First-principles data

α-cristobalite SiO2(101) with 4.9 single silanols per nm², band of the antisymmetric Si-O stretch of O bonded to two Si (one mode per cell) at the reacting site after the step O-SiMe3* + Si2Cl6 → O-Si(SiCl3)Cl2* + SiMe3Cl (earlier: SiMe3(NMe2) binds at O-H and loses NMe2 as HNMe2; SiCl3 = trichlorosilyl), 1.6 nm² cell
functional: DFT-PBEsol
remark: the product may have lower forms
mean length of the stretching bonds: 1.626 Å

amorphous In-Ga-Zn oxide (In:Ga:Zn = 3:2:1), O atom (bonded to 3 In and 2 Zn; 2.32 Å from the defect) at an O vacancy (charge 0; the missing O was bonded to 2 In, 1 Ga and 1 Zn; nearest metals In at 1.7 Å, Ga at 1.8 Å, Zn at 2.2 Å, In at 2.4 Å and In at 3.4 Å)
functional: HSE06 on r2SCAN geometries
remark: such values missed their lab check; a learned potential made the glass; the sign means little, as η is near 1
quadrupole coupling C_Q of ¹⁷O: -1.82 MHz

amorphous In-Ga-Zn-O (In:Ga:Zn = 2:1:2), O atom (bonded to 1 In and 2 Zn; to 1 In and 3 Zn without the defect; 1.89 Å from the defect) at an O vacancy (charge +2; the missing O was bonded to 3 In and 1 Zn; nearest metals Zn at 2.0 Å, In at 2.2 Å, In at 2.6 Å, Zn at 2.8 Å and In at 3.2 Å)
functional: LAK on r2SCAN geometries
remark: such values missed their lab check; a learned potential made the glass
quadrupole coupling C_Q of ¹⁷O: 4.51 MHz

SiGe (F-43m) with Be on 1.56% of the Si sites (3.7×10²⁰ cm⁻³), ordered alloy, periodic array of neutral dopants, at the undoped r2SCAN lattice, no spin-orbit coupling
functional: LAK on r2SCAN geometries
remark: not checked against measurements
Fermi level below the valence band edge (undoped host with as many holes in jellium): 0.289 eV

one Ar atom on free-standing single-layer 1H-MoS₂ with an opposite-face S divacancy of minimal separation, at the transition state for passing through
functional: r2SCAN+rVV10
remark: bonds of the sheet break open; new bonds form within the sheet; within the noise
imaginary wavenumber along the path with the sheet held still: 55 cm-1

Pca2₁ Hf₀.₅Zr₀.₅O₂ with Sc on 9.38% and V on 9.38% of the cation sites, stress-free, one quasi-random Hf13Zr13Sc3V3O64 cell, lowest unconstrained path found for polarization reversal in 32 formula units
functional: r2SCAN+rVV10
remark: not checked against measurements
switching barrier: 12.9 meV per formula unit

amorphous Al₂O₃ surface with an F coverage of 7.2 nm⁻², ligand transfer F* + Zn(CH3)2 → CH3* + ZnF(CH3), which hands CH3 to a top Al atom (originally bonded to 2 O and 2 F), 1.11 nm² cell
functional: r2SCAN+rVV10
remark: this method missed its lab check on barriers; a more strongly bound state lies off this path; one patch of a glass that a learned potential made; the surface is metastable, as it has a lower form
overall barrier (largest rise from any state to a later one, desorption included): 1.78 eV

RhCl(CO)₂* → Rh(CO)₂* + Cl* on Al/Rh-terminated RhAl(110) with 3.0 preadsorbed CH₃CH(CH₂)CH₃ per nm², 1.01 nm² cell
functional: r2SCAN+rVV10//rev-vdW-DF2
remark: the same calculation in rev-vdW-DF2 missed its lab check on clean surfaces' barriers
activation barrier from the adsorbed reactant: 0.24 eV
energy of the transition state relative to the gas-phase reactant: -3.46 eV

rutile SnO2 (P42/mnm), Zn on Sn's site, charge -1, spin 1/2, about Cs symmetry, nucleus: Sn with 6 O at 2.02 to 2.09 Å, 4.82 Å from the atom with the most spin, mean of 2 alike
functional: PBEsol on HSE06 geometries
net spin on the atom (in its Voronoi cell): -0.001 electrons

isolated Fe adatom on Co(0001) at an A step (square microfacet)
functional: transition-state theory on r2SCAN+rVV10 with RPBE's prefactor
remark: this method missed its lab check on barriers
rate per path of hopping along the step's foot (25 °C): 9.1e+09 s⁻¹
rate per path of hopping along the step's foot (100 °C): 2.8e+10 s⁻¹
rate per path of hopping along the step's foot (250 °C): 1e+11 s⁻¹

the aqueous cleavage of the Si-N bond of Si(SiH3)2(NH2)-NHSiH3 (a cluster model of silicon-rich nitride) by water, 3 further explicit waters, in pure water, associative path
functional: r2SCAN-D4/SMD//B3LYP-D4
remark: this method missed its lab check
Gibbs energy of the product complex relative to the separated reactants (25 °C): -31.5 kJ/mol

SiHCl₃(ads) → SiHCl₂(ads) + Cl(ads) on Si-terminated tetragonal MoSi₂(112), PF₃-precovered at 4.0 nm⁻², 1.24 nm² cell
functional: r2SCAN+rVV10//rev-vdW-DF2
remark: the same calculation in rev-vdW-DF2 missed its lab check on clean surfaces' barriers; the layer has a lower arrangement that the search missed; the search may have missed a lower arrangement of the layer; any barrier to entering the layer is left out; only an estimate, as no saddle converged
energy of the transition state relative to the gas-phase reactant: 0.21 eV

amorphous InGaZnO₄ (a-InGaZnO₄), O atom (bonded to 2 In and 2 Zn; 2.81 Å from the defect) at an O vacancy with one H 3.4 Å away (charge -1; as H on metal; the missing O was bonded to 3 In and 1 Ga; the metals nearest to the vacant site are Ga at 1.5 Å, Zn at 1.9 Å, Ga at 2.2 Å, Zn at 3.2 Å and Ga at 3.3 Å)
functional: HSE06 on r2SCAN geometries
remark: such values missed their lab check; a learned potential made the glass; metals trap two of the electrons, and in HSE06 such forms are almost never as stable as charge +1
quadrupole coupling C_Q of ¹⁷O: 4.01 MHz

bare Pd(111) slab, surface Pd atom (bonded to 9 Pd, and to 2 C of the adsorbate; 0.1 Å above the adsorbate-free surface's top heavy atom) beside intact adsorbed acetylacetone (enol), coverage 0.95 per nm²
functional: r2SCAN ΔSCF on r2SCAN+rVV10 geometries
remark: its lab check passed, but had no case like this
core-level Pd 3d5/2 binding energy (from the Fermi level, calibrated to one measured line): 335.78 eV
core-level Pd 3d5/2 binding-energy shift (relative to the substrate's own line): 0.69 eV
initial-state part of the Pd 3d5/2 shift (relative to the substrate's own line): 0.35 eV
final-state (screening) part of the Pd 3d5/2 shift (relative to the substrate's own line): 0.34 eV

a shorted capacitor of polar (Pca21) HfO2 (001) between Ti-ended TiN(111) electrodes, 8 cation planes thick, rock-salt TiN strained to fit the film, abrupt single-domain model, polarization counted from cubic fluorite, with 1/2 O removed for each outermost cation at its top interface, polarized away from the top interface
functional: spin-polarized r2SCAN+rVV10 on geometries relaxed without spin
remark: not checked against measurements; includes any change in the interface's reconstruction
energy change from the stoichiometric interface (relative to O2 at 0 K, uncorrected): 5.75 eV per O removed

HfSiO₄ (I4₁/amd, no. 141), (Si_{Hf} + Al_{Si}) complex, charge -2, spin 1/2, about C1 symmetry, nucleus: Al with 4 O at 1.72 to 1.75 Å, part of the defect, 3.34 Å from the atom with the most spin
functional: DD-PBE0 on HSE06 geometries
remark: the isotropic part lacks core polarization
isotropic ²⁷Al hyperfine coupling a: 1.53 MHz
axial ²⁷Al hyperfine coupling b (A∥ = a + 2b): 0.66 MHz

bare 4H-SiC(112̄0), O atom (bonded to 3 Si of the surface) of adsorbed atomic O, coverage 0.93 per nm²
functional: PBEsol ΔSCF on r2SCAN+rVV10 geometries
remark: not checked against measurements; a bond of the surface opens
core-level O 1s binding-energy shift (relative to O bonded to 2 H in gaseous H2O): -2.07 eV

SiH₂Cl₂* dissociation into SiH₂Cl* and Cl* on Si-terminated Mo₃Si(110) with 14.8 preadsorbed F atoms per nm², 1.35 nm² cell
functional: rev-vdW-DF2
remark: this method missed its lab check on clean surfaces' barriers; the layer has a lower arrangement that the search missed; the surface itself rearranges; counts from the reactant's rearranged layer; the top may be too high, as its layer is in a higher form than the reactant's; may include a further rebuilding of the surface
energy of the transition state relative to the gas-phase reactant: 2.02 eV

Pca2₁ HfO₂ with 6.25% Gd on cation sites, compensated by vacancies on 1.56% of O sites, (001) film at +2% biaxial strain, one quasi-random Hf30Gd2O63 cell, uniform polarization reversal with oxygen crossing the cation planes, through Pbcm
functional: HSE06 on r2SCAN+rVV10 geometries
remark: 4f levels left out
calculated band gap (at the transition state): 4.69 eV

bond scission of adsorbed SiBrCH₃ that gives CH₃* and SiBr* on the Si-terminated (110) surface of Mo₅Si₃
functional: r2SCAN+rVV10//rev-vdW-DF2
remark: not checked against measurements
reaction energy (each species adsorbed separately): 0.27 eV

amorphous In-Ga-Zn-O (In:Ga:Zn = 1:2:1), In atom (bonded to 5 O and 1 H; to 6 O without the defect; 1.97 Å from the defect) at an O vacancy holding one H (charge +1; as H on metal; the missing O was bonded to 2 In, 1 Ga and 1 Zn; nearest metals Zn at 2.0 Å, In at 2.2 Å, In at 2.3 Å, Ga at 2.5 Å and In at 3.3 Å)
functional: LAK on r2SCAN geometries
remark: such values missed their lab check, which had only other elements; a learned potential made the glass
quadrupole coupling C_Q of ¹¹⁵In: 160 MHz

β-Ga2O3 (C2/m), N on O's site next to S on O's site, charge +3, on the O site with 3 Ga at 1.84 to 1.94 Å
functional: DFT (r2SCAN)
remark: such values missed their lab check
initial-state O 1s binding-energy shift from the perfect crystal (one atom 2.0 Å from the defect's centre): 2.81 eV
initial-state O 1s binding-energy shift from the perfect crystal (one atom 2.7 Å from the defect's centre): 1.13 eV
initial-state O 1s binding-energy shift from the perfect crystal (one atom 3.3 Å from the defect's centre): 1.05 eV
initial-state O 1s binding-energy shift from the perfect crystal (one atom 3.4 Å from the defect's centre): 1.34 eV
initial-state O 1s binding-energy shift from the perfect crystal (one atom 3.6 Å from the defect's centre): 1.59 eV
initial-state O 1s binding-energy shift from the perfect crystal (one atom 3.8 Å from the defect's centre): 0.97 eV

monoclinic HfO2 (P21/c), Al on Hf's site next to Lu on Hf's site, charge -1, spin 1/2, about C1 symmetry, nucleus: Hf with 7 O at 2.02 to 2.30 Å, 2.14 Å from the atom with the most spin
functional: PBEsol on HSE06 geometries
remark: this charge is never the stable one
net spin on the atom (in its Voronoi cell): -0.011 electrons

rutile TiO2 (P42/mnm), Co on Ti's site, net spin 1 μB at charge 0 and 2 μB at charge -1, in a metastable form at charge -1
functional: DFT (r2SCAN)
remark: the same atoms are lower as another defect; a lower electronic state was found; depends on the cell's size; the host also self-traps holes; such energies were too low in their lab check
vertical photoionization energy (hole release from charge 0): 1.57 eV

Al₀.₂₅Ga₀.₇₅N(0001)–Al₂O₃ interface structure, O atom (bonded to 3 Al at 1.74 to 1.84 Å; 3.3 Å from the defect's centre; 1.4 Å into the amorphous Al2O3 from the interface at the N face (000-1) of Al0.25Ga0.75N) at an N dangling bond (backed by two Ga and one Al) with O in place of the N (charge 0; 1.2 Å into the Al0.25Ga0.75N from the interface at the N face (000-1) of Al0.25Ga0.75N) in a stack
functional: r2SCAN ΔSCF on HSE06 geometries
remark: atoms' shifts narrowly missed their lab check; one small model of the interface; the glass has partly ordered
core-level O 1s binding-energy shift (relative to the same atom without the defect): -0.06 eV

ordered Hf₀.₅Zr₀.₅O₂ (Pc, no. 7), (Ga_{Hf} + F_{O}) complex, polar orthorhombic phase, Hf and Zr in alternate (001) planes, charge +1, spin 1/2, on the O site with 2 Hf and 1 Zr at a mean 2.11 Å, about C1 symmetry, nucleus: O with 1 Hf at 2.05 Å and 2 Zr at 2.05 to 2.17 Å, 2.76 Å from the atom with the most spin
functional: PBEsol on HSE06 geometries
remark: a lower, rearranged state exists
isotropic ¹⁷O hyperfine coupling a: -4.19 MHz
axial ¹⁷O hyperfine coupling b (A∥ = a + 2b): -7.63 MHz
quadrupole coupling eQVzz/h of ¹⁷O: -1.56 MHz
net spin on the atom (in its Voronoi cell): 0.047 electrons

short-circuited VN(111)/Hf₀.₅Zr₀.₅O₂(001)/VN(111) capacitor with a polar Pca2_1 film and V-terminated electrodes, 8 cation planes thick, ordered alloy, rock-salt VN strained to fit the film, abrupt single-domain model, polarization counted from cubic fluorite, polarized from bottom to top, with one O moved from the film's outermost layer into the electrode at the top interface, one per 79 Å², neutral cell
functional: r2SCAN+rVV10
remark: not checked against measurements; an electrode reconstructed; the vacancy moved or changed its form; the defect may be spread over several sites
distance from the emptied site to the nearest Zr (after relaxation): 1.71 Å
distance from the emptied site to the nearest V (after relaxation): 2.06 Å
distance from the emptied site to the nearest O (after relaxation): 2.38 Å
distance from the emptied site to the nearest N (after relaxation): 0.79 Å
distance from the emptied site to the nearest Hf (after relaxation): 2.04 Å
distance from the moved O to the nearest V (after relaxation): 2.00 Å

diamond cubic Si (Fd3̄m, no. 227), (S_{Si} + Pt_{Si}) complex, charge -1, spin 1/2, about Cs symmetry
functional: r2SCAN on HSE06 geometries
remark: this charge is never the stable one
net spin on all the Pt atoms: 0.22 electrons
net spin on all the S atoms: 0.02 electrons
net spin on all the Si atoms: 0.77 electrons

first transition state (TS1) along the pathway by which H₃PO₄ breaks the Si–N bond of SiF₃-N(CH₃)SiH₃ (a cluster representing SiCN) in water, 3 further explicit waters, etchant at 1 mol/L, associative path; at this point: Si-O forms
functional: ωB97M-V/SMD//B3LYP-D4
Si-N Wiberg bond order (bond to the leaving group): 0.83
intrinsic atomic orbital charge on the central Si: 2.01 e
intrinsic atomic orbital charge on the leaving N: -1.04 e
Si-O Wiberg bond order (forming bond): 0.18

TaC (Fm-3m), P migration by the interstitial mechanism, at rest P takes a site of C and pushes that atom out, under 1 bar each of PH3 and H2, as if the solution stayed dilute and no compound formed
functional: PBEsol + harmonic transition-state theory on rescaled r2SCAN geometries and vibrations
remark: not checked against measurements; the small cell strains the interstitial, raising its energy; the small cell strains the saddle, raising its energy; reaching this path from the most stable site may cost more
log10 of the permeability in atoms/(m s) (100 °C): -108.4
log10 of the permeability in atoms/(m s) (400 °C): -49.9
log10 of the permeability in atoms/(m s) (800 °C): -22.7

reaction Ru(Me-amd)2(CO)2* + H* → Ru(Me-amd)(CO)2* + HMe-amd* on Ru(0001), HMe-amd: N,N'-dimethylacetamidine, Me-amd: N,N'-dimethylacetamidinate
functional: rev-vdW-DF2
remark: this method puts whole depositions too far uphill; a ligand is bound by another atom than usual
reaction energy (each species adsorbed separately): -0.32 eV

gas-phase oxidative addition TaHCp2 + SiH4 → TaH2(SiH3)Cp2
functional: ωB97X-D3(BJ)
transition-state entropy at 298 K and 1 bar (relative to the separated reactants, triplet path, step 1 of 2): -143.2 J/(mol K)
zero-point contribution to the transition-state enthalpy (relative to the separated reactants, triplet path, step 1 of 2): 4.7 kJ/mol